## ordered ScSe0.25S0.75 (No. 65)
r²SCAN results
bulk resistivity at room temperature: 43.0 uOhm cm

## double perovskite Sr2NdTaO6, evaluated at temperature T = 300 K
r²SCAN results
lattice thermal conductivity κ_L of an individual 100 nm crystallite along the a axis: 1.9 W/(m K)
b-axis κ_ph within one 100 nm crystallite: 1.9 W/(m K)
intragrain lattice thermal conductivity along c for a grain size of 100 nm: 1.8 W/(m K)

## AlSiP (P3m1)
r²SCAN results
highest linear electro-optical (Pockels) coefficient: 0.95 pm/V
maximum electro-optic figure of merit n³r: 25.3 pm/V
maximum electro-optic figure of merit n³r/ε (ε along the field): 2.40 pm/V

## monazite-type calcium selenate
r²SCAN results
single-axis rms displacement u_rms (Ca, 298 K): 0.097 Å
single-axis rms displacement u_rms (Se, 298 K): 0.080 Å
single-axis rms displacement u_rms (O, 298 K): 0.114 Å

## CaNiH3BP2O10 (No. 15)
r²SCAN+U results
remark: has imaginary modes; without LO-TO splitting
highest optical phonon frequency at Γ: 3688 cm⁻¹

## Rb2TiSi6O15 (No. 9)
r²SCAN results
remark: signs depend on the cell's orientation
electronic part of the linear electro-optic coefficient r11: -0.12 pm/V
electronic part of the linear electro-optic coefficient r21: 0.02 pm/V
electronic part of the linear electro-optic coefficient r51: 0.13 pm/V
electronic part of the linear electro-optic coefficient r31: -0.08 pm/V
electronic part of the linear electro-optic coefficient r23: 0.05 pm/V
electronic part of the linear electro-optic coefficient r62: 0.02 pm/V

## CaGeO3 wollastonite (P-1), holes
r²SCAN with spin–orbit coupling results
remark: The holes are so heavy that they may hop rather than move in bands, which the calculation assumes
highest power factor normalised by the relaxation time at 300 K: 3.8 ×10¹⁰ W/(m K² s)
highest power factor normalised by the relaxation time at 600 K: 4.8 ×10¹⁰ W/(m K² s)
highest power factor normalised by the relaxation time at 900 K: 5.3 ×10¹⁰ W/(m K² s)

## cuspidine-type La4Ga2O9, evaluated at temperature T = 300 K
r²SCAN results
median MFP of heat-carrying phonons: 28 nm
median heat-carrier speed: 2.6 km s⁻¹
median relaxation time of heat-carrying phonons: 10 ps

## Mg2ZrSnO6 (No. 146), free carriers (electrons)
r²SCAN with spin–orbit coupling results
thermoelectric power (TEP) at 900 K with doping of 1e+18 per cubic centimetre: -721 μV/K
thermoelectric power (TEP) at 900 K with doping of 1e+19 per cubic centimetre: -523 μV/K
thermoelectric power (TEP) at 900 K with doping of 1e+20 per cubic centimetre: -331 μV/K
thermoelectric power (TEP) at 900 K with doping of 1e+21 per cubic centimetre: -160 μV/K

## Ce3CuGeS7 (No. 173), evaluated at temperature T = 300 K
r²SCAN results
frequency at 50% cumulative lattice thermal conductivity for 100 nm grains: 42 cm⁻¹
frequency at 90% cumulative lattice thermal conductivity for 100 nm grains: 101 cm⁻¹

## Ba3Cu2O5 (No. 71)
r²SCAN and HSE06 results
static dielectric constant ε_0: 15.1

## RbLiS (No. 129), p-type conduction
HSE06 with spin–orbit coupling results
highest power factor normalised by the relaxation time at 300 K: 15 ×10¹⁰ W/(m K² s)
highest power factor normalised by the relaxation time at 600 K: 36 ×10¹⁰ W/(m K² s)
highest power factor normalised by the relaxation time at 900 K: 52 ×10¹⁰ W/(m K² s)

## ordered SnSe0.5S1.5 (No. 8), evaluated at temperature T = 600 K
r²SCAN+rVV10 results
lattice thermal conductivity κ_L of an individual 100 nm crystallite along the a axis: 1.3 W/(m K)
b-axis κ_ph within one 100 nm crystallite: 4.0 W/(m K)
intragrain lattice thermal conductivity along c for a grain size of 100 nm: 3.9 W/(m K)

## Sr2SnS4 (Ama2), at 300 K
r²SCAN+rVV10 results
median MFP of heat-carrying phonons: 8.0 nm
median heat-carrier speed: 1.9 km s⁻¹
median relaxation time of heat-carrying phonons: 4.0 ps

## bismuth scandate (BiScO3) (No. 62)
r²SCAN results
electron–LO-phonon coupling constant α_e: 2.05
electron polaron binding energy E_p: 112 meV
polaron-renormalized electron effective mass: 0.82 m₀
Frohlich coupling strength for holes: 3.94
hole polaron binding energy: 219 meV
m* (hole polaron): 4.9 m₀

## cubic BaCl2 (Fm-3m), holes
HSE06 with spin–orbit coupling results
highest power factor normalised by the relaxation time at 300 K: 50 ×10¹⁰ W/(m K² s)
highest power factor normalised by the relaxation time at 600 K: 83 ×10¹⁰ W/(m K² s)
highest power factor normalised by the relaxation time at 900 K: 93 ×10¹⁰ W/(m K² s)